Compound & Theory & Remark & Minimum bond length from adsorbed-species niobium to surface silicon [Å] & Shortest Nb-Nb bond length at the adsorbate/surface interface [Å] & Minimum bond length from adsorbed-species iodine to surface niobium [Å] & Longest niobium-iodine bond length in the adsorbate [Å] \\
\hline
surface-bound NbI$_2$ on silicon-terminated NbSi$_2$(10$\bar{1}$2) & rev-vdW-DF2 & the surface itself rearranges & 2.50 & 2.82 & 2.96 & 2.86 \\